First-principles data

Q: What does PBEsol on HSE06 geometries give for interstitial H in 4H-SiC (space group P63mc) (4H polytype, charge 0, spin 1/2, about C3v symmetry, nucleus: Si with 4 C at 1.88 to 1.89 Å, 3.95 Å from the atom with the most spin, mean of 3 alike) (remark: this charge is never the stable one)?
A: The Voronoi atomic spin population ρ is 0.018 electrons.

Q: What does DD-PBE0 on HSE06 geometries give for interstitial Ru in diamond cubic Si (space group Fd-3m) (charge +1, spin 1/2, about D2d symmetry, nucleus: Si with 4 Si at 2.33 to 2.40 Å and 1 Ru at 2.44 Å, 2.44 Å from the atom with the most spin, mean of 4 alike)?
A: The Voronoi atomic spin population ρ is 0.060 electrons.

Q: What does PBEsol on HSE06 geometries give for a Ni interstitial (Niᵢ) in monoclinic hafnia (space group P2₁/c) (charge -1, spin 1/2, about C1 symmetry, nucleus: Ni with 3 O at 1.94 to 2.14 Å and 5 Hf at 2.56 to 2.71 Å, part of the defect and with the most spin) (remark: this charge is never the stable one)?
A: The Voronoi atomic spin population ρ is 0.435 electrons.